substitutional Ge on the Ta site in amorphous TaN, site-averaged by DFT-r2SCAN (remark: not checked against measurements; a learned potential made the glass; the glass settled further at some sites) -> substitution energy (against bulk Ge and bulk Ta) 2.93 eV
Co/Si-terminated CoSi2(110) with one Si atom 3.8 Å below the surface replaced by Sn by RPBE on rescaled rev-vdW-DF2 geometries (remark: the same calculation in rev-vdW-DF2 missed its lab check on pure metals) -> substitution energy (Sn taken from solid α-Sn, Si returned to solid Si) 1.71 eV
CsCl-type RuSi(110) slab with one Ti-for-Si substitution 4.2 Å below its Ru/Si-terminated surface by rev-vdW-DF2 (remark: this method missed its lab check on pure metals) -> substitution energy (Ti taken from solid Ti, Si returned to solid Si) -0.99 eV
Mo in place of one Nb atom 4.1 Å below the Si-terminated NbSi2(10-12) surface by r2SCAN+rVV10 on rescaled rev-vdW-DF2 geometries (remark: the same calculation in rev-vdW-DF2 missed its lab check on pure metals) -> substitution energy (Mo taken from solid Mo, Nb returned to solid Nb) 0.37 eV
Zn substituting for one Al atom in the top layer of Al/Ni-terminated NiAl(110) by rev-vdW-DF2 (remark: this method missed its lab check on pure metals) -> substitution energy (Zn taken from solid Zn, Al returned to solid Al) 0.67 eV, segregation energy (from the like site 4.2 Å deep, negative if this site is favored) -0.10 eV
Ag_Al in RuAl(100) (Al termination, depth 5.8 Å) by BEEF-vdW on rescaled rev-vdW-DF2 geometries (remark: the same calculation in rev-vdW-DF2 missed its lab check on pure metals) -> substitution energy (Ag taken from solid Ag, Al returned to solid Al) 3.58 eV
Si/Ti-terminated TiSi(210) with one Ti atom 0.8 Å below the surface replaced by O, axes b < c < a, O relaxes off the site by BEEF-vdW on rescaled rev-vdW-DF2 geometries (remark: the same calculation in rev-vdW-DF2 missed its lab check on pure metals; metastable, as the impurity lies over 1 eV lower away from the site) -> substitution energy (O taken from gaseous H2O minus H2, Ti returned to solid Ti) 2.32 eV, segregation energy (from the like site 5.1 Å deep, negative if this site is favored) -1.18 eV
oxygen replacing one tantalum atom 3.7 Å below the nitrogen-terminated (10-11) face of ε-phase TaN, oxygen relaxes away from the ideal site by rev-vdW-DF2 (remark: this method missed its lab check on pure metals; metastable, as a structure with a displaced host atom lies over 1 eV lower) -> substitution energy (O taken from gaseous H2O minus H2, Ta returned to solid Ta) 3.78 eV
one Ru atom filling a monovacancy 4.4 Å beneath the Ir(111) surface by rev-vdW-DF2 (remark: this method missed its lab check on pure metals) -> substitution energy (Ru taken from solid Ru, Ir returned to solid Ir) -0.17 eV
one Ti atom filling a single Si vacancy in the top atomic layer of the Si-terminated (111) facet of NiSi2, titanium relaxes away from the ideal site by r2SCAN+rVV10 on rescaled rev-vdW-DF2 geometries (remark: the same calculation in rev-vdW-DF2 missed its lab check on pure metals) -> substitution energy (Ti taken from solid Ti, Si returned to solid Si) 0.11 eV, segregation energy (from the like site 4.6 Å deep, negative if this site is favored) 0.59 eV
I in place of one Si atom 5.0 Å below the Ni/Si-terminated NiSi(010) surface, axes b < a < c by RPBE on rescaled rev-vdW-DF2 geometries (remark: the same calculation in rev-vdW-DF2 missed its lab check on pure metals) -> substitution energy (I taken from gaseous HI minus ½ H2, Si returned to solid Si) 4.04 eV
one Pd atom in Ru(0001) (substitutional site, top surface layer) by RPBE on rescaled rev-vdW-DF2 geometries (remark: the same calculation in rev-vdW-DF2 missed its lab check on pure metals) -> substitution energy (Pd taken from solid Pd, Ru returned to solid Ru) -0.27 eV, segregation energy (from the like site 4.2 Å deep, negative if this site is favored) -0.74 eV
one Ni atom filling a single Si vacancy in the top atomic layer of the Si-terminated (110) facet of Mo3Si by rev-vdW-DF2 (remark: this method missed its lab check on pure metals) -> substitution energy (Ni taken from ferromagnetic solid Ni, Si returned to solid Si) 1.86 eV, segregation energy (from the like site 3.2 Å deep, negative if this site is favored) 0.84 eV
W in place of one Rh atom in the top plane of the Rh(111) surface by rev-vdW-DF2 (remark: this method missed its lab check on pure metals) -> substitution energy (W taken from solid W, Rh returned to solid Rh) -0.63 eV, segregation energy (from the like site 4.3 Å deep, negative if this site is favored) 0.48 eV
one Ge atom in W(110) (substitutional site, top surface layer) by RPBE on rescaled rev-vdW-DF2 geometries (remark: the same calculation in rev-vdW-DF2 missed its lab check on pure metals) -> substitution energy (Ge taken from solid Ge, W returned to solid W) -1.04 eV, segregation energy (from the like site 4.4 Å deep, negative if this site is favored) -2.23 eV
Si in place of one Mo atom 1.2 Å below the Si-terminated hexagonal MoSi2(10-11) surface, Si relaxes off the site by RPBE on rescaled rev-vdW-DF2 geometries (remark: the same calculation in rev-vdW-DF2 missed its lab check on pure metals) -> substitution energy (Si taken from solid Si, Mo returned to solid Mo) 2.29 eV, segregation energy (from the like site 4.6 Å deep, negative if this site is favored) -1.81 eV